cesium manganese gallium fluoride CsMnGaF₆ (space group Imma, orthorhombic)
functional: r2SCAN+U
conduction-band effective mass: 0.52 mₑ

Fr₂RuO₂F₄ (space group C2/m, monoclinic)
functional: r²SCAN
conduction-band effective mass: 6.30 mₑ

gadolinium silver iron oxide GdAg₂FeO₄ (space group P-3m1, trigonal)
functional: r2SCAN+U
conduction-band effective mass: 9.40 mₑ

strontium zinc arsenide SrZn₂As₂ (space group Pnma, orthorhombic)
functional: r²SCAN
conduction-band effective mass: 0.29 mₑ